First-principles data

compound	functional	remark	rate per path of hopping in the second easiest direction (25 °C) [s⁻¹]	rate per path of hopping in the second easiest direction (100 °C) [s⁻¹]	rate per path of hopping in the second easiest direction (250 °C) [s⁻¹]	rate per path of hopping in the second easiest direction (400 °C) [s⁻¹]
a single H adatom on bare RuO2(110)	transition-state theory on rev-vdW-DF2	the same calculation in r2SCAN+rVV10 missed its lab check on barriers	9.3e-22	6.9e-15	4.9e-07	0.011
single Cl adatom on the W(100) surface	transition-state theory on RPBE with r2SCAN+rVV10's prefactor	the same calculation in r2SCAN+rVV10 missed its lab check on barriers; the search for paths was incomplete	2.3e+08	1.8e+09	1.9e+10	7.2e+10
a single Co adatom on Rh(110)	transition-state theory on PBEsol	the same calculation in r2SCAN+rVV10 missed its lab check on barriers	5.4e-13	4.8e-08	0.021	28
single Ge adatom on Ge(100)-(2×1), with one H on each dimer atom	transition-state theory on r2SCAN+rVV10	this method missed its lab check on barriers; the program warned about an electronic state; the prefactor is assumed, and may be tenfold off	1.7e-11	1.2e-06	0.41	510